When Ga3Al2N5 [P63mc] is calculated with r2SCAN, the density is 5.03 g/cm³, the energy above competing phases is 7 meV/atom and the cohesive energy is 5.00 eV/atom.
We ran r2SCAN+rVV10 on triclinic Pd₂Ir₂S₅ [P1̄, triclinic] and found that its density is 8.06 g/cm³, its energy above competing phases is 107 meV/atom, its cohesive energy is 4.77 eV/atom and its states at Fermi level is 0.06 per eV per atom.
We ran r2SCAN+U on triclinic Sr₃NiO₅ [P1̄, triclinic] and found that its density is 5.20 g/cm³, its energy above competing phases is 33 meV/atom and its states at Fermi level is 0.15 per eV per atom.
When monoclinic NbVMn₆ [Pm, monoclinic] is calculated with r2SCAN, the density is 6.76 g/cm³, the cohesive energy is 3.70 eV/atom and the states at Fermi level is 0.777 per eV per atom.
When antifluorite beryllium carbide is calculated with r2SCAN, the density is 2.47 g/cm³, the energy above competing phases is -289 meV/atom and the cohesive energy is 5.36 eV/atom. Measurements on Be2C (Fm-3m) find a density of 2.44 g/cm³ (X-ray) and a cohesive energy of 5.12 eV per atom (cubic, atomization energy from thermochemical data at 298 K).
When tetragonal hafnium tetrafluoride (HfF₄) [I4/mmm, tetragonal] is calculated with r2SCAN+rVV10, the density is 6.57 g/cm³ and the cohesive energy is 6.02 eV/atom. As measured, HfF4 (C2/c) has a cohesive energy of 5.97 eV per atom (heats of formation). As measured, HfF4 (monoclinic, C2/c) has a density of 7.13 g/cm³.
When triclinic ZnSiO₂ [P1, triclinic] is calculated with r2SCAN, the density is 3.68 g/cm³, the energy above competing phases is 30 meV/atom, the cohesive energy is 5.19 eV/atom and the states at Fermi level is 0.06 per eV per atom.
When orthorhombic Mn₂FeO₃ [Ibam, orthorhombic] is calculated with r2SCAN, the density is 4.57 g/cm³, the energy above competing phases is 138 meV/atom and the cohesive energy is 4.92 eV/atom.
When monoclinic Mo₅O₁₄ [P2/m, monoclinic] is calculated with r2SCAN+U, the density is 4.10 g/cm³ and the energy above competing phases is 20 meV/atom.
We ran r2SCAN on La2PdIrO6 [P-1] and found that its density is 8.25 g/cm³, its energy above competing phases is 71 meV/atom and its cohesive energy is 5.85 eV/atom.
When Sb2Si3S6 [P-1] is calculated with r2SCAN+rVV10, the density is 3.08 g/cm³, the energy above competing phases is 22 meV/atom and the cohesive energy is 4.09 eV/atom.
We ran r2SCAN+D4 on Bi2SbSe3 [P-3m1] and found that its density is 7.20 g/cm³, its energy above competing phases is 5 meV/atom and its states at Fermi level is 0.04 per eV per atom.